Calculations on one Li atom on free-standing pristine graphene (where it lands, in a periodic sheet of 72 atoms) with r2SCAN+rVV10 yield a work function Φ from the vacuum level on the atom's side of 2.90 eV.

Calculations on single Al atom on freestanding graphene with a divacancy whose 4 edge carbons each bind a single H (as adsorbed, periodic sheet model with 74 atoms) with r2SCAN+rVV10 yield a work function Φ from the vacuum level on the atom's side of 4.17 eV.

Calculations on a free-standing 2.94 nm thick (111) film of Pt (Fm-3m) (13 monolayers) with GGA-PBEsol (remark: this method missed its lab check on elements' work functions) yield a work function of 5.87 eV.

With rev-vdW-DF2, we obtain for an adlayer of tmm on Ru(0001) (1.02 nm² cell, tmm: trimethylenemethane) (remark: a forced packing, past saturation; lies above a mixture of thinner and denser layers in rev-vdW-DF2) a work function for an areal density of 4.9 adsorbates per nm² of 4.46 eV and a mean Bader partial charge summed over each adsorbate, at 4.9 adsorbates per square nanometer of -0.46 e.

With RPBE on rescaled r2SCAN geometries, we obtain for a free-standing 0.27 nm thick (110) film of Rh (Fm-3m) (2 monolayers) (remark: this method missed its lab check on elements' work functions) a work function of 4.95 eV.

With rev-vdW-DF2, we obtain for Cl/IrSi(011), Si-terminated, axes b < a < c (supercell area of 1.57 nm²) a work function for an areal density of 6.4 adsorbates per nm² of 6.00 eV, a mean Bader partial charge summed over each adsorbate, at 6.4 adsorbates per square nanometer of -0.62 e, a work function for an areal density of 7.6 adsorbates per nm² of 5.96 eV, a mean Bader partial charge summed over each adsorbate, at 7.6 adsorbates per square nanometer of -0.57 e, a work function for an areal density of 8.9 adsorbates per nm² of 5.97 eV and a mean Bader partial charge summed over each adsorbate, at 8.9 adsorbates per square nanometer of -0.54 e.

Calculations on an inhibitor layer of trimethoxy(propyl)silane (bound by Si(nPr)(OMe)3 → SiC6H15O3* + ½ H2) on clean Cu(111) (inhibitor coverage 0.7 nm⁻² (molecules), 1.48 nm² cell) with r2SCAN+rVV10 (remark: this layer may not form) yield a work function Φ of 3.87 eV.

Calculations on NH₃(ads) on RhAl(110), mixed Al–Rh termination (supercell area of 1.01 nm²) with rev-vdW-DF2 (remark: at best metastable in rev-vdW-DF2) yield a work function for an areal density of 5.9 adsorbates per nm² of 2.59 eV and a mean Bader partial charge summed over each adsorbate, at 5.9 adsorbates per square nanometer of -0.07 e.